Computed values

Q: What does r2SCAN+rVV10 with independent particles and HSE06's gap, at long wavelengths give for orthorhombic Zn2SbBF4 [Pna2_1, #33]?
A: The static birefringence Δn (IPA) is 0.120 and the zero-frequency IPA refractive index n(0) is 2.05.

Q: What does r²SCAN give for tetragonal NbFe2Ir5 [I4/mmm, #139]?
A: The degree of current spin polarization (negative when minority-spin dominated) is 0.0 %, the minimum directional plasma frequency is 1.94 eV, the largest principal value of the plasma frequency tensor is 3.68 eV, the ρ0λ is 17.0 10⁻¹⁶ Ω m², the ρ0λ along the optimal transport axis is 13.3 10⁻¹⁶ Ω m² and the resistivity × electron MFP, worst axis is 39.2 10⁻¹⁶ Ω m².

Q: What does r²SCAN give for cubic LuMgCd2 [Fm-3m, #225]?
A: The total magnetic moment per atom is 0.0 μ_B/atom.

Q: What does r2SCAN+D3 give for orthorhombic SbF3 [Imm2, #44]?
A: The formation energy is -2.5 eV/atom.
In the lab, SbF3 (orthorhombic, Ama2) shows a formation enthalpy of -2.372 eV/atom (298 K).

Q: What does r²SCAN give for ScInF6 [R-3]?
A: The formation energy is -3.5 eV/atom.

Task: estimate the r²SCAN result for monoclinic KB5C [Pm, #6].
Answer: formation energy -0.2 eV/atom

Q: What does r²SCAN give for PtAu [P4/nmm]?
A: The ρ(300 K) is 10 μΩ·cm.
In the lab, Au0.5Pt0.5 (alloy) shows a resistivity of 43.5 μΩ cm (quenched single-phase solid solution, approximate maximum near 50% Au).

Q: What does HSE06 give for rock-salt SnS [Fm-3m, #225]?
A: The formation energy is -0.3 eV/atom.
As measured, SnS (Pnma) has a formation enthalpy of -100 kJ/mol (298 K).